Computed values

At the HSE06 + spin-orbit coupling level, positive charge carriers (holes) in YAs₃O₉ [Cc] (remark: The holes are so heavy that they may hop rather than move in bands, which the calculation assumes) shows a highest power factor over relaxation time (300 K) of 6.4 ×10¹⁰ W/(m K² s), a highest power factor over relaxation time (600 K) of 6.0 ×10¹⁰ W/(m K² s) and a highest power factor over relaxation time (900 K) of 5.5 ×10¹⁰ W/(m K² s).
According to HSE06 + spin-orbit coupling, negative charge carriers (e⁻) in CdMgSeS [R3m] has a Seebeck coefficient at 300 K (doping 1e+18 per cm³) of -279 μV/K, a Seebeck coefficient at 300 K (doping 1e+19 per cm³) of -110 μV/K and a Seebeck coefficient at 300 K (doping 1e+20 per cm³) of -29 μV/K.